Simulation summary

aluminium nitride, (10-10)-oriented surface, d_slab = 10.8 Å / PBEsol+D3(BJ) / IP 5.71 eV; vs lab value: AlN (P63mc): ionisation energy 9.5 eV (air-exposed epitaxial film, unchanged after sputter and anneal, synchrotron ARUPS)
PbSnTe2 (lead tin telluride) (C2/m), (010)-oriented surface, d_slab = 9.2 Å / r2SCAN+rVV10 / calculated band-gap energy 0.80 eV
L12 CuNi3, (111)-oriented surface, d_slab = 8.1 Å / PBE / density of states N(E) averaged over approximately EF ± 0.2 eV 1.300 states/eV per atom / spin polarisation near the Fermi level -67.34 % / highest spin magnetic moment among all atomic sites 0.537 μB
MgCdHgTe3 (magnesium cadmium mercury telluride) (P3m1), substitutional Na impurity at the Mg site, sublattice concentration 1/4 / r2SCAN / unit-cell parameter a 4.629 Å / unit-cell edge length c 11.40 Å / average nearest-neighbor distance at the 4-coordinate dopant site 2.950 Å / relative change in mean atomic volume 1.157 %
InAl2BP4 (P3m1), neutral vacancy on the Al sublattice (site 2 of 2), 32-atom supercell, elemental reference states / PBE / E_form 3.65 eV
Si2GeSn (P3m1), (11-20)-oriented surface, 6.1-Å-thick slab passivated with hydrogen / PBE / IP 5.05 eV
BaSr3In4O10 (barium strontium indium oxide) (P1) / PBE / D_calc 5.683 g/cc / average nearest-neighbor distance 2.203 Å / unit-cell parameter a 5.959 Å / lattice constant b 6.169 Å / unit-cell edge length c 9.130 Å / mean separation ⟨d⟩ between barium and its 7 closest neighbors 2.814 Å
Bi2SO5 (Aem2), neutral H interstitial, 32-atom cell / PBE+D3(BJ) / largest displacement magnitude among host-lattice atoms 1.016 Å